First-principles data

Q: What does r²SCAN+rVV10 give for the reaction O-H* + O-Ge(OH)3* → (O)2Ge(OH)2* + H2O (condensation; following O-H* + GeCl4 → O-GeCl3* + HCl and then O-GeCl3* + H2O → O-GeCl2(OH)* + HCl and then O-GeCl2(OH)* + H2O → O-GeCl(OH)2* + HCl and then O-GeCl(OH)2* + H2O → O-Ge(OH)3* + HCl; the grafted Ge is bonded to one O of the surface) on non-crystalline SiO2 bearing 4.1 surface OH groups per nm² (1.45 nm² cell) (remark: one patch of a glass that a learned potential made)?
A: The vacuum-aligned highest occupied eigenvalue of the initial slab is -8.03 eV, the E_LUMO − E_vac of the slab before reaction is -2.19 eV and the Δμ_⊥ per cell (TS minus unreacted surface, positive toward vacuum) is 0.37 e Å.